DFT results

Crystal, Symmetry, Case, Theory, Remark, Result
triclinic Bi3Sc2SbTe9, "P1, #1", "neutral Bi monovacancy (site 3 of 3), 30-site supercell", HLE16, "doubtful: the moment doesn't fit the electron count, so bands are partly filled on this k-mesh", total magnetic moment per cell 1.398 Bohr magnetons; largest on-site spin moment 0.325 Bohr magnetons
Cs2AgNbSe4, C2/c, "I substituting for Se, 1 in 16", SCAN+rVV10, -, total magnetic moment per cell 0.999 Bohr magnetons; largest on-site spin moment 0.718 Bohr magnetons
cubic HfMnF6, "Fm-3m, #225", "neutral Mn antisite on the Hf site, 32-site supercell", DFT (LDA), -, total magnetic moment per cell 23 Bohr magnetons; largest on-site spin moment 4.451 Bohr magnetons
BaAg2TiF8, P2/m, "In substituting for Ti, 1 in 4", DFT (r2SCAN), -, total magnetic moment per cell 1 Bohr magnetons; largest on-site spin moment 0.136 Bohr magnetons
rhombohedral MoY6O12, "R-3, #148", "Hf-on-Y substitution, 1 of 12 replaced", DFT (LDA), -, total magnetic moment per cell 0.999 Bohr magnetons
tetragonal SrHfO3, I4/mcm, "Zr substituting for Sr, 1 in 8", DFT (PBEsol), "doubtful: the moment doesn't fit the electron count, so bands are partly filled on this k-mesh", total magnetic moment per cell 1.875 Bohr magnetons; largest on-site spin moment 0.705 Bohr magnetons
tetragonal NiAl5Ca4O13, "P-42c, #112", pair arrangement: intermediate, DFT (PBEsol), -, total magnetic moment per cell 6 Bohr magnetons; largest on-site spin moment 1.829 Bohr magnetons
hexagonal CrY3BeS7, "P63, #173", "Br-on-S substitution (site 2 of 3), 1 of 14 replaced", r2SCAN+rVV10, not the ground state, total magnetic moment per cell 7 Bohr magnetons; largest on-site spin moment 3.319 Bohr magnetons
wolframite-type indium vanadate, -, "Ni-on-vanadium substitution, 1 of 4 replaced", DFT (r2SCAN), -, total magnetic moment per cell 1 Bohr magnetons; largest on-site spin moment 0.339 Bohr magnetons
LiPbBr3, P21/m, "Cu substituting for Pb, 1 in 6", DFT (PBEsol), doubtful: it relaxed to a cell whose proportions differ from the given one's by over 8%, total magnetic moment per cell 1 Bohr magnetons; largest on-site spin moment 0.440 Bohr magnetons
orthorhombic VAgCs2S4, "Fddd, #70", "Sn-on-vanadium substitution, 25% Sn substitution", DFT (r2SCAN), doubtful, total magnetic moment per cell 0.997 Bohr magnetons
trigonal Al4Ga2N3P3, "P3m1, #156", "neutral Ga monovacancy (3-fold site), 48-site supercell", mBEEF, "doubtful: the moment doesn't fit the electron count, so bands are partly filled on this k-mesh", total magnetic moment per cell 2 Bohr magnetons; largest on-site spin moment 0.484 Bohr magnetons
hexagonal ordered MoS0.5Te1.5, "P-6m2, #187", "neutral S antisite on the Mo site (site 2 of 3), 36-site supercell", DFT (LDA), doubtful, total magnetic moment per cell 0.000 Bohr magnetons
OsO2Cl2, -, "I-on-Cl substitution in a sheet, 1 of 8 replaced", DFT (PBEsol), doubtful, total magnetic moment per cell 1.814 Bohr magnetons; largest on-site spin moment 0.329 Bohr magnetons
rhombohedral CoSi31, "R3, #146", near configuration, DFT (r2SCAN), "doubtful: the moment doesn't fit the electron count, so bands are partly filled on this k-mesh", total magnetic moment per cell 2.372 Bohr magnetons; largest on-site spin moment 1.639 Bohr magnetons
trigonal Zn6CdMgO8, "P3m1, #156", "neutral Zn monovacancy (site 2 of 2), 32-site supercell", DFT (r2SCAN), -, total magnetic moment per cell 1.994 Bohr magnetons; largest on-site spin moment 0.462 Bohr magnetons